First-principles data

the study of doping limits (r2SCAN, against HSE06's band edges) run on orthorhombic CdMg2O3 (Immm, orthorhombic) finished: p-type doping limit above the VBM = 0.30 eV, n-type doping limit (E_CBM − E_F) = 0.33 eV
the study of doping limits (r2SCAN, against HSE06's band edges) run on monoclinic SnCdSbP (Cc, monoclinic) finished: p-type doping limit above the VBM = -0.10 eV, n-type doping limit (E_CBM − E_F) = -0.39 eV, doping limit (lesser of n-type and p-type) = -0.39 eV
the study of doping limits (r2SCAN, against HSE06's band edges) run on tetragonal Ba5Sb2O2 (P4/mmm, tetragonal) finished: p-type doping limit above the VBM = 0.29 eV
the study of doping limits (r2SCAN, against HSE06's band edges) run on rhombohedral CaK4F6 (R-3c, rhombohedral) finished: p-type doping limit above the VBM = 0.91 eV, n-type doping limit (E_CBM − E_F) = 0.82 eV
the study of doping limits (r2SCAN+rVV10, against HSE06's band edges) run on tetragonal BeZnSe2 (I-42d, tetragonal) finished: p-type doping limit above the VBM = -0.55 eV, n-type doping limit (E_CBM − E_F) = 0.87 eV
the study of doping limits (r2SCAN+rVV10, against HSE06's band edges) run on K5AuP2 (P63/mmc) finished: p-type doping limit above the VBM = 0.20 eV
the study of doping limits (r2SCAN, against HSE06's band edges) run on orthorhombic ZnBaO2 (Cmcm, orthorhombic) finished: p-type doping limit above the VBM = 0.31 eV, n-type doping limit (E_CBM − E_F) = 0.43 eV
the study of doping limits (r2SCAN+rVV10, against HSE06's band edges) run on rhombohedral Sb2SiTe4 (R3m, rhombohedral) finished: p-type doping limit above the VBM = 0.46 eV
the study of doping limits (r2SCAN, against HSE06's band edges) run on orthorhombic WY2Ba3O9 (Immm, orthorhombic) finished: p-type doping limit above the VBM = 1.47 eV
the study of doping limits (r2SCAN+rVV10, against HSE06's band edges) run on orthorhombic SnZrSe4 (Imm2, orthorhombic) finished: p-type doping limit above the VBM = -0.35 eV
the study of doping limits (r2SCAN+rVV10, against HSE06's band edges) run on orthorhombic Cd3MgS4 (Pmn21, orthorhombic) finished: p-type doping limit above the VBM = 0.09 eV, n-type doping limit (E_CBM − E_F) = -0.50 eV, larger of the doping-limit offsets E_C − E_lim(n) and E_lim(p) − E_V = 0.09 eV
the study of doping limits (r2SCAN+rVV10, against HSE06's band edges) run on tetragonal Zn2GeSiP4 (I-4, tetragonal) finished: p-type doping limit above the VBM = -0.04 eV, n-type doping limit (E_CBM − E_F) = 0.10 eV
the study of doping limits (r2SCAN, against HSE06's band edges) run on wurtzite ZnO (P63mc, hexagonal) finished: p-type doping limit above the VBM = 0.03 eV
the study of doping limits (r2SCAN, against HSE06's band edges) run on zinc-blende ZnTe finished: p-type doping limit above the VBM = -0.57 eV, n-type doping limit (E_CBM − E_F) = 0.37 eV, larger of the doping-limit offsets E_C − E_lim(n) and E_lim(p) − E_V = 0.37 eV
the study of doping limits (r2SCAN+rVV10, against HSE06's band edges) run on SrCa2P2 (Pnma) finished: p-type doping limit above the VBM = 0.29 eV, n-type doping limit (E_CBM − E_F) = -0.61 eV, larger of the doping-limit offsets E_C − E_lim(n) and E_lim(p) − E_V = 0.29 eV
the study of doping limits (r2SCAN+rVV10, against HSE06's band edges) run on YAlSe3 (P21/c) finished: p-type doping limit above the VBM = 0.21 eV, n-type doping limit (E_CBM − E_F) = 0.29 eV
the study of doping limits (r2SCAN+rVV10, against HSE06's band edges) run on monoclinic AlInZnS4 (P21/m, monoclinic) finished: p-type doping limit above the VBM = 1.34 eV, n-type doping limit (E_CBM − E_F) = 0.72 eV, doping limit (lesser of n-type and p-type) = 0.72 eV
the study of doping limits (r2SCAN, against HSE06's band edges) run on trigonal SnCaTeO6 (P312, trigonal) finished: p-type doping limit above the VBM = 2.07 eV, n-type doping limit (E_CBM − E_F) = 0.23 eV
the study of doping limits (r2SCAN, against HSE06's band edges) run on cubic In3Li2SbO8 (P4332, cubic) finished: p-type doping limit above the VBM = 1.90 eV, n-type doping limit (E_CBM − E_F) = -0.16 eV
the study of doping limits (r2SCAN, against HSE06's band edges) run on rhombohedral ZrMgN2 (R-3m, rhombohedral) finished: p-type doping limit above the VBM = 1.39 eV, n-type doping limit (E_CBM − E_F) = -0.19 eV
the study of doping limits (r2SCAN, against HSE06's band edges) run on hexagonal ScLuO3 (P63cm, hexagonal) finished: p-type doping limit above the VBM = 0.84 eV
the study of doping limits (r2SCAN, against HSE06's band edges) run on cubic GaSc3O6 (Ia-3, cubic) finished: p-type doping limit above the VBM = 0.94 eV, n-type doping limit (E_CBM − E_F) = 0.21 eV
the study of doping limits (r2SCAN+rVV10, against HSE06's band edges) run on monoclinic SnZnAg2Se3S (Cm, monoclinic) finished: p-type doping limit above the VBM = -0.14 eV, n-type doping limit (E_CBM − E_F) = 0.04 eV
the study of doping limits (r2SCAN, against HSE06's band edges) run on tetragonal AlHg2CuS4 (I-42m, tetragonal) finished: p-type doping limit above the VBM = 0.54 eV, n-type doping limit (E_CBM − E_F) = 0.165 eV